Calculated properties

Ag3Li3Sn2 (space group R3m), uniaxial [1-100] strain of -1%
functional: r²SCAN
volume per atom: 17.8 Å3/atom

AlCNTi (space group P4/mmm)
functional: LDA
E_form: -1.07 eV per atom

BiO3Sc (space group Pm-3m)
functional: AM05
remark: doubtful: it includes the strain energy of another functional's geometry
E − E(P3m1): 96.55 meV/atom

Cd2SeTe2Zn (space group P3m1), under biaxial strain of -0.75% in the (0001) plane
functional: PET-OMAD-S (machine-learned potential)
lowest zone-center optical phonon frequency (negative if imaginary): 29.45 cm⁻¹

AlIrPt (space group P3m1)
functional: GGA-PBEsol
E_form: -0.55 eV per atom

CoCs3F5 (space group P4/mbm)
functional: PBE+U
unit-cell parameter a: 8.013 angstrom
lattice parameter c: 6.752 angstrom

Co4In2La3Sn2 (space group Immm)
functional: GGA-PBE
largest local spin magnetic moment μ_spin: 1.450 μB

alpha-Sn (space group Fd-3m), at 3 GPa
functional: GGA-PBE
remark: doubtful
density of states within about 0.2 eV of the Fermi energy: 0.054 states/eV per atom

AsIn6P5 (space group Cm)
functional: GFN1-xTB (tight binding)
volume per atom: 26.8 Å3/atom

GdO3Y (space group P3m1)
functional: r²SCAN
total magnetic moment per atom: 1.40 μB/atom

SSeZr (space group P3m1)
functional: PBE+D3(BJ)
unit-cell parameter a: 3.687 angstrom
lattice parameter c: 5.884 angstrom
crystal density: 4.847 g/cc
mean nearest-neighbor separation: 2.598 angstrom

HfMoN4Nb2 (space group Cm), uniaxial [001] strain of +1.5%
functional: LAK
density of states within about 0.2 eV of the Fermi energy: 0.253 states/eV per atom

Li5NiO8Si2 (space group C2)
functional: PBE+U
largest local spin magnetic moment μ_spin: 2.100 μB

As2Ba2O2Zn3 (space group I4/mmm), under biaxial strain of -3% in the (100) plane
functional: GGA-PBEsol
remark: doubtful
strain energy per atom: 14.42 meV/atom

cubic SrTiO3 (space group Pm-3m), -3% biaxial strain in the (111) plane, other dimensions held
functional: rigid-ion Morse (force field)
strain energy per atom: 31.21 meV/atom
average in-plane stress (σxx + σyy)/2 (tensile > 0): -14.87 GPa

alpha-Al2O3 (space group R-3c), -3.6% biaxial strain in the (0001) plane, other dimensions held
functional: optB88-vdW
calculated lowest direct bandgap: 6.834 eV
experiment: unstrained Al2O3 (α, R-3c): band gap = 8.8 eV (300 K)

GeSn3O4 (space group Pmm2), at 4.5 GPa
functional: PBEsol+D3
density of states within about 0.2 eV of the Fermi energy: 0.069 states/eV per atom

ZnAl2S2Se2 (space group Cmm2)
functional: GGA-PBE
volume per atom: 22.8 Å3/atom

TaSi3C4 (space group P3m1), +1.6% uniaxial strain along [0001]
functional: r²SCAN
density of states within about 0.2 eV of the Fermi energy: 0.309 states/eV per atom

Cu2InGaO4 (space group P-3m1), +2.4% biaxial strain in the (0001) plane
functional: GGA-PBE
unit-cell parameter a: 3.268 angstrom
lattice parameter c: 11.53 angstrom
crystal density: 5.850 g/cc
mean nearest-neighbor separation: 1.930 angstrom
shortest O nearest-neighbour distance: 1.856 angstrom
maximum first-shell bond length around oxygen: 2.107 angstrom

CaGe2Pd2 (space group I4/mmm)
functional: r²SCAN
density of states within about 0.2 eV of the Fermi energy: 0.481 states/eV per atom

AlGa3O6 (space group R3), +0.8% biaxial strain in the (10-10) plane
functional: PET-OMAD-S (machine-learned potential)
volume per atom: 9.5 Å3/atom

CrNaSe2 (space group R-3m)
functional: MACE-MPA-0 (machine-learned potential)
E_form: -0.81 eV per atom

MgN4SrTa2 (space group I-4m2)
functional: PET-OMat-S (machine-learned potential)
volume per atom: 12.2 Å3/atom